Computed values

At the DFT (r2SCAN) level, Co2Hf2NbN5 [Cmc21] shows a density of 9.48 g/cm3, a signed distance to the hull of all other phases (positive above) of 104 meV/atom and an E_coh of 6.31 eV/atom.
According to PBEsol+DMFT at 600 K with a fixed double counting, paramagnetic, V4MoS8 [Cm] (double counting: fixed, kelvin: 600) has an energy gap from paramagnetic DMFT of 0.0 eV, a DMFT quasiparticle mass enhancement m*/mb of 1.80, a Sommerfeld coefficient γ per formula unit from DMFT of 23.3 mJ/(mol K²), a DMFT persistent local moment of 2.10 Bohr magnetons and an instantaneous on-site magnetic moment m_inst (DMFT) of 2.49 Bohr magnetons.
According to r2SCAN+rVV10, W2P5 [Pnma] (no spin) has a formation energy of -0.26 eV/atom.
At the DFT (r2SCAN) level, Co9Se8 [Fm-3m] shows an elastic shear modulus of 47 GPa and a tensile modulus of 108 GPa.
At the DFT (r2SCAN) level, ScGa3N4 [P3m1] shows a density of 5.55 g/cm3, a signed distance to the hull of all other phases (positive above) of 111 meV/atom and an E_coh of 4.89 eV/atom.
According to DFT (r2SCAN), RaAg2Au4 [Pmn21] has a cell volume per atom of 22.4 Å³ per atom.
According to hybrid DFT (HSE06), AuSb2Xe2F12 [P-1] has a calculated smallest direct gap of 2.16 eV.
According to DFT (r2SCAN), MgNpTiO6 [P-1] has a net magnetization of 0.00 μB per atom.
Measurements on MgSO4·5H2O (P-1) find a density of 1.904 g/cm³ (pentahydrite, X-ray). At the r2SCAN+rVV10 level, pentahydrite (MgSO4·5H2O) shows a density of 2.00 g/cm3, a signed distance to the hull of all other phases (positive above) of 0 meV/atom and an E_coh of 3.97 eV/atom.
According to DFT (r2SCAN), Co2CuGe3 [P21/c] has a maximum on-site magnetic moment of 0.99 Bohr magnetons, a saturation magnetic polarisation Js of 0.00 T and a magnitude of the spin polarisation P at the Fermi energy of 0.00 %.
At the DFT (r2SCAN) level, ScTiPt2 [P-1] shows a density of 11.70 g/cm3, a signed distance to the hull of all other phases (positive above) of 4 meV/atom, an E_coh of 6.18 eV/atom and a DOS at the Fermi level of 0.56 per eV per atom.
According to DFT (r2SCAN), MgB2O4 [P21/c] has a bulk modulus B of 162 GPa.